Relaxed structures from a DFT study of Ba on Ga's site in GaAl3P4 (P-43m)

They can include metastable forms and reference structures, such as a clean host or a free molecule. Learned potentials proposed many of the starting structures, and made any amorphous part.

A periodic cell (Al18BaGa5P24, charge -1), relaxed in DD-RSH-CAM with forces of up to 0.13 eV/Å left:
48
Lattice="-5.4726 -5.4726 5.4726 -5.4726 5.4726 5.4726 -5.4726 0 -10.9453" pbc="T T T"
P -6.84 1.294 -6.913
Ga -5.448 -0.001 -5.553
Al -8.176 2.642 -5.506
Al -8.127 -2.682 -5.446
P -4.146 1.364 -4.185
P -6.766 -1.317 -4.119
P -9.581 1.338 -4.109
P -9.197 -3.762 -3.716
Al -8.22 -0.03 -2.757
Al -2.825 -0.03 -2.832
Al -5.473 2.725 -2.763
Al -10.927 -2.68 -2.652
Al -5.488 -2.749 -2.726
Al -13.642 -0.094 -2.749
Al -10.975 2.634 -2.695
P -4.086 -1.416 -1.384
P -6.862 1.376 -1.427
P -9.569 4.041 -1.396
P -6.823 -4.105 -1.308
P -9.595 -1.303 -1.301
P -12.339 1.295 -1.312
Ga -5.47 0.011 -0.105
Al -8.218 -2.722 -0.005
Al -8.217 2.7 -0.006
Ga -10.961 0.005 0.082
P -6.836 -1.295 1.278
P -4.09 1.296 1.298
P -12.344 -1.414 1.369
P -9.573 1.372 1.409
P -6.863 4.044 1.381
Al -5.505 -2.672 2.631
Al -2.795 -0.098 2.739
Al -8.213 -0.03 2.74
Al -5.455 2.639 2.682
Al -13.615 -0.03 2.811
P -7.271 -3.725 3.665
P -3.946 3.852 3.929
P -4.148 -1.423 4.131
P -9.67 -1.313 4.103
P -6.853 1.34 4.093
Al -8.311 -2.675 5.433
Ba -5.517 -5.142 5.451
Ga -10.993 0.003 5.531
Ga -5.483 -0.025 5.465
Al -8.261 2.637 5.495
P -6.816 -1.424 6.801
P -9.602 1.291 6.897
P -7.022 3.839 7.012

A periodic cell (Al18BaGa5P24, net moment 1 μB), relaxed in DD-RSH-CAM with forces of up to 0.17 eV/Å left:
48
Lattice="-5.4726 -5.4726 5.4726 -5.4726 5.4726 5.4726 -5.4726 0 -10.9453" pbc="T T T"
Al -8.213 -0.087 -8.169
P -6.81 1.31 -6.864
P -9.413 3.904 -6.949
P -9.586 -1.412 -6.785
Ga -10.93 -0.013 -5.457
Ga -5.434 -0.022 -5.523
Al -8.157 2.663 -5.473
Al -8.122 -2.722 -5.417
P -12.264 -1.414 -4.122
P -6.763 -1.333 -4.092
P -9.554 1.345 -4.093
P -12.428 3.87 -3.911
P -9.324 -3.914 -3.845
Al -2.836 -0.062 -2.858
Al -10.898 -2.716 -2.662
Al -13.614 -0.08 -2.71
Al -8.198 -0.02 -2.744
Al -10.923 2.646 -2.669
Al -5.475 2.734 -2.743
P -4.049 -1.412 -1.353
P -6.839 1.373 -1.397
P -9.532 4.054 -1.363
P -6.813 -4.096 -1.324
P -9.575 -1.316 -1.319
P -12.297 1.306 -1.301
Ga -5.442 0.014 -0.086
Al -8.197 -2.711 -0.022
Al -8.192 2.705 0.016
Ga -10.936 -0.008 0.083
P -9.598 -4.073 1.305
P -6.834 -1.292 1.303
P -4.061 1.288 1.33
P -12.319 -1.402 1.391
P -9.553 1.375 1.413
P -6.818 4.05 1.399
Al -5.418 -2.622 2.611
Al -5.405 2.66 2.724
Al -13.621 -0.021 2.799
Al -8.188 0.014 2.757
Al -10.93 2.729 2.756
P -7.366 -3.589 3.558
P -9.644 -1.3 4.096
P -6.816 1.357 4.115
Ba -5.716 -5.129 5.29
Al -8.331 -2.621 5.503
Ga -10.985 0.018 5.529
Al -8.204 2.652 5.53
P -9.573 1.288 6.899

A periodic cell (Al18BaGa5P24, charge +3), relaxed in DD-RSH-CAM with forces of up to 0.12 eV/Å left:
48
Lattice="-5.4726 -5.4726 5.4726 -5.4726 5.4726 5.4726 -5.4726 0 -10.9453" pbc="T T T"
Al -8.374 -0.039 -7.98
P -6.848 1.362 -6.899
P -9.665 -1.455 -6.686
Al -8.078 -2.815 -5.533
Ga -5.486 -0.033 -5.549
Ga -10.953 0.005 -5.359
Al -8.08 2.813 -5.42
P -9.362 -4.537 -4.516
P -9.455 1.367 -4.162
P -6.79 -1.413 -4.134
P -12.336 -1.388 -4.036
P -12.697 3.593 -3.553
Al -2.874 0.003 -2.907
Al -10.931 -2.847 -2.837
Al -8.131 -0.021 -2.793
Al -10.692 2.683 -2.693
Al -13.61 0.051 -2.602
P -9.519 -1.456 -1.527
P -6.83 -4.049 -1.44
P -12.123 1.374 -1.395
P -6.809 1.381 -1.404
P -9.463 4.159 -1.382
P -4.031 -1.347 -1.315
P -14.888 -0.886 -0.828
Al -8.185 -2.724 -0.069
Ga -10.83 -0.083 -0.038
Ba -1.236 0.028 0.031
Ga -5.475 0.056 -0.016
Al -8.165 2.727 -0.02
P -9.614 -4.083 1.237
P -6.837 -1.325 1.314
P -9.513 1.367 1.33
P -12.123 -1.423 1.394
P -4.069 1.405 1.436
P -6.829 4.123 1.393
Al -5.416 -2.644 2.649
Al -13.53 -0.069 2.667
Al -8.163 0.046 2.717
Al -10.866 2.738 2.706
Al -10.845 -2.775 2.754
Al -5.555 2.725 2.751
P -7.332 -3.571 3.622
P -9.62 -1.244 4.076
P -6.808 1.377 4.183
Ga -11.037 0.036 5.438
Al -8.362 -2.507 5.513
Al -8.334 2.555 5.535
P -9.638 1.239 6.921

A periodic cell (Al18BaGa5P24, charge +1, net moment 2 μB), relaxed in DD-RSH-CAM:
48
Lattice="-5.4726 -5.4726 5.4726 -5.4726 5.4726 5.4726 -5.4726 0 -10.9453" pbc="T T T"
P -9.581 -1.411 -6.83
P -6.837 1.279 -6.845
Ba -10.639 -5.082 -5.772
Al -8.092 -2.634 -5.456
Ga -5.428 -0.019 -5.501
Al -8.168 2.624 -5.442
P -6.785 -1.31 -4.06
P -9.605 1.352 -4.082
P -12.333 4.033 -4.078
P -9.196 -3.72 -3.653
Al -13.589 -0.063 -2.808
Al -2.845 -0.076 -2.808
Al -8.237 0.004 -2.727
Al -11.003 2.703 -2.724
Al -5.506 2.732 -2.73
Al -11.01 -2.67 -2.607
P -4.096 -1.432 -1.356
P -6.868 1.371 -1.384
P -9.582 4.033 -1.361
P -6.84 -4.086 -1.307
P -9.596 -1.316 -1.308
P -12.351 1.321 -1.329
Ga -5.476 -0.012 -0.086
Al -8.234 -2.719 0.013
Al -8.216 2.702 0.02
Ga -10.965 0.016 0.069
P -9.613 -4.083 1.348
P -6.878 -1.302 1.322
P -4.12 1.275 1.335
P -12.348 -1.391 1.376
P -9.585 1.373 1.407
P -6.855 4.07 1.389
Al -5.472 -2.63 2.621
Al -2.731 -0.082 2.71
Al -5.51 2.617 2.682
Al -8.233 0.002 2.765
Al -10.954 2.718 2.759
Al -13.618 -0.073 2.855
P -7.281 -3.717 3.711
P -3.803 3.723 3.79
P -9.656 -1.328 4.106
P -6.868 1.347 4.125
Ga -5.445 0 5.441
Al -8.35 -2.669 5.524
Ga -10.982 0.006 5.527
Al -8.207 2.704 5.534
P -6.78 -1.415 6.77
P -9.591 1.321 6.896

A periodic cell (Al18BaGa5P24, charge -1), relaxed in HSE06:
48
Lattice="-5.4726 -5.4726 5.4726 -5.4726 5.4726 5.4726 -5.4726 0 -10.9453" pbc="T T T"
P -6.806 1.298 -6.871
Ba -10.779 -5.354 -5.457
Ga -5.422 0.014 -5.512
Al -8.156 2.643 -5.49
Al -8.145 -2.629 -5.432
P -6.774 -1.276 -4.1
P -9.603 1.381 -4.093
P -9.201 -3.695 -3.685
Al -13.631 -0.041 -2.766
Al -2.815 0.024 -2.785
Al -5.505 -2.72 -2.712
Al -8.239 0.009 -2.74
Al -11.004 2.664 -2.661
Al -5.501 2.752 -2.734
Al -10.955 -2.641 -2.641
P -4.103 -1.39 -1.381
P -6.871 1.385 -1.392
P -9.571 4.07 -1.377
P -6.816 -4.079 -1.273
P -9.613 -1.27 -1.283
P -12.354 1.316 -1.272
Ga -5.484 0.001 -0.083
Al -8.232 -2.691 0.012
Al -8.229 2.722 0.01
Ga -10.968 0.028 0.108
P -9.619 -4.066 1.328
P -6.856 -1.283 1.318
P -4.13 1.311 1.294
P -12.367 -1.371 1.393
P -9.59 1.398 1.428
P -6.888 4.084 1.391
Al -5.527 -2.661 2.682
Al -2.803 -0.033 2.75
Al -5.492 2.649 2.667
Al -13.622 0.029 2.846
Al -8.227 0.005 2.766
P -7.133 -3.835 3.846
P -3.827 3.751 3.8
P -4.146 -1.369 4.133
P -9.666 -1.307 4.122
P -6.863 1.374 4.12
Al -8.293 -2.67 5.459
Ga -10.989 0.007 5.548
Ga -5.477 0.009 5.466
Al -8.287 2.67 5.508
P -6.81 -1.365 6.8
P -9.627 1.321 6.905
P -7.069 3.856 7.053

A periodic cell (Al18BaGa5P24, charge -1), relaxed in DD-RSH-CAM:
48
Lattice="-5.4726 -5.4726 5.4726 -5.4726 5.4726 5.4726 -5.4726 0 -10.9453" pbc="T T T"
P -6.811 1.302 -6.873
Ba -10.76 -5.354 -5.457
Ga -5.421 0.015 -5.511
Al -8.158 2.644 -5.489
Al -8.146 -2.629 -5.433
P -6.778 -1.279 -4.097
P -9.601 1.384 -4.09
P -9.198 -3.689 -3.679
Al -13.632 -0.04 -2.766
Al -2.814 0.024 -2.782
Al -5.506 -2.72 -2.713
Al -8.241 0.008 -2.739
Al -11.005 2.668 -2.664
Al -5.503 2.752 -2.734
Al -10.959 -2.642 -2.642
P -4.1 -1.394 -1.385
P -6.875 1.386 -1.394
P -9.569 4.066 -1.38
P -6.819 -4.077 -1.276
P -9.612 -1.274 -1.287
P -12.358 1.321 -1.278
Ga -5.483 0 -0.082
Al -8.232 -2.691 0.012
Al -8.23 2.721 0.01
Ga -10.969 0.03 0.107
P -9.615 -4.062 1.334
P -6.86 -1.288 1.322
P -4.128 1.316 1.298
P -12.371 -1.374 1.395
P -9.587 1.401 1.431
P -6.893 4.082 1.394
Al -5.528 -2.663 2.685
Al -2.801 -0.033 2.747
Al -5.496 2.65 2.668
Al -13.624 0.027 2.845
Al -8.228 0.005 2.766
P -3.825 3.748 3.796
P -7.127 -3.843 3.854
P -4.142 -1.373 4.127
P -9.662 -1.312 4.119
P -6.868 1.377 4.117
Al -8.292 -2.673 5.46
Ga -10.988 0.007 5.548
Ga -5.476 0.009 5.464
Al -8.286 2.673 5.508
P -6.814 -1.367 6.802
P -9.623 1.326 6.909
P -7.062 3.864 7.045

A periodic cell (Al18BaGa5P24, atomic moments summing to 0.5 μB), relaxed in r2SCAN:
48
Lattice="-5.4726 -5.4726 5.4726 -5.4726 5.4726 5.4726 -5.4726 0 -10.9453" pbc="T T T"
P -6.848 1.308 -6.887
P -9.611 -1.438 -6.798
Ga -5.447 0.012 -5.543
Al -8.203 2.677 -5.502
Al -8.078 -2.671 -5.446
P -6.753 -1.304 -4.098
P -9.581 1.342 -4.109
P -12.406 3.932 -3.994
P -9.12 -3.732 -3.629
Al -2.844 -0.06 -2.855
Al -8.21 -0.003 -2.753
Al -5.477 2.73 -2.757
Al -13.648 -0.106 -2.732
Al -10.968 2.665 -2.713
Al -10.936 -2.66 -2.607
P -4.083 -1.407 -1.369
P -6.843 1.369 -1.406
P -9.573 4.05 -1.371
P -6.796 -4.095 -1.288
P -9.576 -1.286 -1.294
P -12.321 1.301 -1.326
Ga -5.452 0.017 -0.084
Al -8.207 -2.715 -0.002
Al -8.202 2.704 -0.005
Ga -10.958 0.018 0.086
P -9.622 -4.09 1.285
P -6.838 -1.286 1.293
P -4.093 1.301 1.335
P -12.331 -1.404 1.368
P -9.566 1.381 1.401
P -6.845 4.053 1.38
Al -5.473 -2.661 2.603
Al -2.768 -0.109 2.74
Al -8.204 0.002 2.746
Al -5.442 2.673 2.724
Al -10.943 2.727 2.756
Al -13.576 -0.067 2.856
P -7.307 -3.71 3.621
P -4.013 3.947 4.012
P -9.66 -1.3 4.091
P -6.836 1.345 4.11
Ba -5.494 -4.866 5.47
Al -8.345 -2.663 5.453
Ga -10.973 0.004 5.541
Ga -5.472 -0.02 5.469
Al -8.212 2.676 5.506
P -6.804 -1.434 6.797
P -9.569 1.301 6.882
